| crystal | space group | system | method | result |
|---|---|---|---|---|
| Sr2ZrTiO6 | Fm-3m | - | GGA-PBE | lowest optical phonon at the zone centre (negative if imaginary) -132.8 cm⁻¹; mean electronic relative permittivity 5.309; long-wavelength refractive index (mean over directions) 2.304; birefringence (extraordinary less ordinary index) 0.000 |
| TaMoCo2 | Cmmm | +3.6% shear deformation between [001] and [100] | GGA-PBEsol | lowest optical phonon at the zone centre (negative if imaginary) 64.61 cm⁻¹ |
| InGaS3 | R32 | - | MACE-MPA-0 (machine-learned potential) | lowest optical phonon at the zone centre (negative if imaginary) 57.53 cm⁻¹ |
| PtNi3 | Pm-3m | lattice fixed to that of MnNi3 | PET-OMat-S (machine-learned potential) | lowest optical phonon at the zone centre (negative if imaginary) 176.7 cm⁻¹ |
| YScInN3 | P3m1 | - | r²SCAN+rVV10 | lowest optical phonon at the zone centre (negative if imaginary) 108.9 cm⁻¹ |
| β-nickel monoaluminide | - | uniaxial strain ε = +3.6% along [001] | r²SCAN | lowest optical phonon at the zone centre (negative if imaginary) 300.3 cm⁻¹ |
| PtS2 | P-3m1 | +1% uniaxial strain along [1-100] | GFN1-xTB (tight binding) | lowest optical phonon at the zone centre (negative if imaginary) 188.0 cm⁻¹ |
| GeSe | - | sheet, on the lattice of GeS | GGA-PBEsol | lowest optical phonon at the zone centre (negative if imaginary) 70.30 cm⁻¹ |
| Cr2HfAlN4 | P2/m | - | PET-OMat-S (machine-learned potential) | lowest optical phonon at the zone centre (negative if imaginary) 146.3 cm⁻¹ |
| InAlN2 | P3m1 | +0.5% biaxial strain in the (0001) plane | GGA-PBEsol | lowest optical phonon at the zone centre (negative if imaginary) 143.8 cm⁻¹ |
| NiFe2 | Fm-3m | - | PET-OMat-S (machine-learned potential) | lowest optical phonon at the zone centre (negative if imaginary) 194.4 cm⁻¹ |
| CuCNS | P63mc | - | GGA-PBE | lowest optical phonon at the zone centre (negative if imaginary) 41.46 cm⁻¹ |
| chalcopyrite-type zinc tin antimonide | - | uniaxial strain ε = -0.8% along [001] | PET-MAD-S 1.6 (machine-learned potential) | lowest optical phonon at the zone centre (negative if imaginary) 56.30 cm⁻¹ |
| LaGa6 | Pm-3m | - | MACE-MPA-0 (machine-learned potential) | lowest optical phonon at the zone centre (negative if imaginary) -70.73 cm⁻¹ |
| PdTe2 | Pa-3 | at 3 GPa | GGA-PBE | lowest optical phonon at the zone centre (negative if imaginary) 57.43 cm⁻¹ |
| In2GaAlSb4 | P3m1 | biaxially strained by +1.2% in the (0001) plane | GGA-PBEsol | lowest optical phonon at the zone centre (negative if imaginary) 27.61 cm⁻¹ |
| In3PBi2 | P3m1 | - | GGA-PBEsol | lowest optical phonon at the zone centre (negative if imaginary) 20.75 cm⁻¹ |
| InGaTe2 | R3m | - | PBE+D3(BJ) | lowest optical phonon at the zone centre (negative if imaginary) 38.05 cm⁻¹ |
| MoPBr | P-6m2 | - | LDA | lowest optical phonon at the zone centre (negative if imaginary) 37.16 cm⁻¹ |
| wurtzite cadmium(II) selenide | P63mc | - | PET-MAD-S 1.6+D3(BJ) (machine-learned potential) | lowest optical phonon at the zone centre (negative if imaginary) 37.44 cm⁻¹ |
| WSSe | - | isolated sheet, under an in-plane biaxial strain of +1.6% | GGA-PBEsol | lowest optical phonon at the zone centre (negative if imaginary) 200.2 cm⁻¹ |
| GaBSb2 | P-4m2 | - | GGA-PBEsol | lowest optical phonon at the zone centre (negative if imaginary) 59.27 cm⁻¹ |
| Au2HgSiTe4 | I-42m | - | GGA-PBEsol | lowest optical phonon at the zone centre (negative if imaginary) 16.48 cm⁻¹ |
| SiGe | Pmma | biaxially strained by +1.2% in the (100) plane | PET-MAD-S 1.6 (machine-learned potential) | lowest optical phonon at the zone centre (negative if imaginary) 113.2 cm⁻¹ |